Calculated properties

(100)-oriented tetragonal Al2ZrSi surface (I4/mmm, tetragonal), 3.8 Å film; MS-PBEl; electronic density of states near the Fermi level (within about 0.2 eV) 0.803 states/eV per atom
monoclinic Sn2Au3Ca2 (C2/m, monoclinic), neutral vacant Ca site (Vac_Ca) (next to 6 Au, 2 Ca and 6 Sn), 42-atom cell; DFT-HSE06; electronic density of states near the Fermi level (within about 0.4 eV) 0.296 states/eV per atom
cubic SnAuSb (F-43m, cubic), neutral Sn-on-Au antisite defect (Sn_Au), 24-atom cell, from the pure elements; DFT-PBEsol; defect formation energy 0.88 eV
MoO3-II (P21/m), Ag substituting for Mo, 1 in 8; DFT-HSE06 (remark: doubtful); calculated maximum gap around the Fermi energy 1.647 eV; calculated electronic gap between occupied and empty levels 1.647 eV; net magnetic moment of the simulation cell (spin only) 1 μB; largest atomic spin magnetic moment 1.779 μB [observed: undoped MoO3 (Pnma): optical gap = 3.05 eV (approximate)]
monoclinic CoCNO2H5Cl2 (C2/c, monoclinic), neutral vacant Co site (Vac_Co), 48-atom cell; PBEsol+SOC; net magnetic moment of the simulation cell (spin only) 10.94 μB; largest atomic spin magnetic moment 2.719 μB; maximum absolute site-resolved orbital moment m_orb 0.423 μB
(11-20)-oriented hexagonal AuRbTe surface (P63/mmc, hexagonal), 4.7 Å film; DFT-r2SCAN; mean NN distance 2.908 Å; film thickness (nucleus to nucleus) 3.201 Å; shortest nearest-neighbor distance 2.601 Å
(110)-oriented monoclinic Sn5Te6 surface (C2/m, monoclinic), 18.6 Å film; DFT-HSE06; electronic density of states near the Fermi level (within about 0.2 eV) 0.444 states/eV per atom
tetragonal Zn3Au4Ti (P4/mmm, tetragonal), neutral Au-on-Ti antisite defect (Au_Ti), 32-atom cell; DFT-r2SCAN; electronic density of states near the Fermi level (within about 0.4 eV) 0.439 states/eV per atom
Mn2CoAl2B2 (Cmmm), Cu substituting for Co, 1 in 5; DFT-PBEsol; electronic density of states near the Fermi level (within about 0.4 eV) 0.573 states/eV per atom; DOS spin polarization near EF 7.39 %; net magnetic moment of the simulation cell (spin only) 2.836 μB; largest atomic spin magnetic moment 0.303 μB
(10-10)-oriented trigonal GaIn2La3 surface (P-3m1, trigonal), 9.4 Å film; DFT (LDA) (remark: doubtful: it includes the strain energy of another functional's geometry); surface energy γ 0.99 J m-2
(001)-oriented tetragonal GaCo8 surface (I4/mmm, tetragonal), 3.5 Å film; PET-OMat-S (machine-learned potential); surface energy γ 2.33 J m-2
tetragonal Ga2CoIr (P4/mmm, tetragonal); DFT-r2SCAN; electronic density of states near the Fermi level (within about 0.4 eV) 0.298 states/eV per atom; DOS spin polarization near EF 16.83 %; largest atomic spin magnetic moment 0.842 μB